B3LYP-D4/C-PCM with 12 explicit outer waters run on [ScF₂(H₂O)₄]⁺ dissolved in water, octahedrally coordinated, singlet spin state finished: mean distance from scandium to the coordinated fluorine atoms = 1.968 Å, mean scandium–oxygen distance for inner-sphere water ligands = 2.177 Å, no. of H-bonds donated to outer H₂O = 8, number of hydrogen bonds accepted from outer-sphere water molecules = 4